Calculated properties

1. SbAsO4 (P21/m, #11): r²SCAN band gap Eg neglecting spin-orbit coupling (r2SCAN) 3.89 eV
2. Y6Mg5Ag (Cmmm, #65): r²SCAN ρλ along the worst axis 22.2 ×10⁻¹⁶ Ω m²
3. Co2GaAl (Fm-3m, #225): r²SCAN optical absorption per unit volume of a small spherical particle in water between 400 and 700 nm 19 μm²/μm³, optical absorption per unit volume of a small spherical particle in water between 700 and 1350 nm 5.7 μm²/μm³
4. MnNi2Cu (P4/mmm, #123): r²SCAN volume dependence of the magnetic moment, ∂ln m/∂ln V 0.54, incompressibility K 174 GPa
5. SrSn2Se4 (Cmcm, #63): r2SCAN+rVV10 Vzz at the Sr nucleus 4.71 ×10²¹ V/m², electric field gradient asymmetry η at the strontium nucleus 0.35, Sr NQCC (absolute value) 34.8 MHz, max. NQR freq. (Sr) 5.74 MHz, Vzz at the Sn nucleus -7.77 ×10²¹ V/m², electric field gradient asymmetry η at the tin nucleus 0.05
6. LaTiPt2Cu (I-4m2, #119): r²SCAN optical absorption per unit volume of a small spherical particle in water between 400 and 700 nm 15 μm²/μm³, optical absorption per unit volume of a small spherical particle in water between 700 and 1350 nm 5.8 μm²/μm³
7. LiMo2O4 (C2/c): r2SCAN+U formation energy per atom -2.0 eV/atom
8. ZrBr3 (P63/mcm, #193): r2SCAN+rVV10 Br NQCC (absolute value) 75.3 MHz, max. NQR freq. (Br) 41.0 MHz